DFT results

With rev-vdW-DF2, we obtain for the point defect Se$_\text{As}$ in Al$_2$PAs (space group P$\bar{4}$m2, tetragonal) (1 in 8) an energy of substitution of 0.4 eV.
With PBEsol, we obtain for the point defect Ge$_\text{Si}$ (10-fold site) in CoNiSi$_4$ (space group R$\bar{3}$m, rhombohedral) (1 in 16) an energy of substitution of 0.7 eV.